We ran DFT (r2SCAN) on Zn4SiGeO8 (F-43m) and found that its static k value is 11.8.
When VIrRhZn (Imm2) is calculated with MACE-MPA-0 (machine-learned potential), the mean atomic volume is 13.8 Å³ per atom.
We ran hybrid DFT (HSE06) on In5AlSb6 (P3m1) and found that its theoretical energy band gap is 0.56 eV.
We ran MACE-MPA-0 (machine-learned potential) on Ba10LaEu (I4/mmm) and found that its lowest optical phonon frequency at Γ (imaginary shown as negative) is 13.40 cm⁻¹.
We ran SevenNet-l3i5 (machine-learned potential) on Sr3AlO (Pm-3m) (cell parameters taken from Sr3InO) and found that its lowest optical phonon frequency at Γ (imaginary shown as negative) is 67.20 cm⁻¹.
We ran PET-MAD-S 1.6 (machine-learned potential) on InGa5P3Sb3 (P3m1) (-1% biaxial strain in the (11-20) plane) (remark: without LO-TO splitting) and found that its highest Γ-point phonon frequency is 370 cm⁻¹.
We ran DFT (PBEsol) on NbWRuCu (Pmm2) (remark: without LO-TO splitting) and found that its highest Γ-point phonon frequency is 248 cm⁻¹.
We ran DFT (r2SCAN) on Zr4InSiN2 (P-6m2) and found that its density of states N(E) averaged over approximately EF ± 0.2 eV is 0.380 states/eV per atom.
When In3BiPt (Cm) is calculated with SG4, the density of states N(E) averaged over approximately EF ± 0.4 eV is 0.432 states/eV per atom.
When Cu2HgSnS2Se2 (C2) is calculated with DFT-LDA, the mean atomic volume is 21.9 Å³ per atom.
When MoPt2-type VNi2 (-0.8% biaxial strain parallel to (010)) is calculated with MACE-MPA-0 (machine-learned potential), the lowest optical phonon frequency at Γ (imaginary shown as negative) is 147.4 cm⁻¹.
We ran DD-r²SCANH on HfW2O8 (P-3m1) (+0.8% biaxial strain in the (0001) plane) and found that its theoretical minimum direct band gap is 6.874 eV.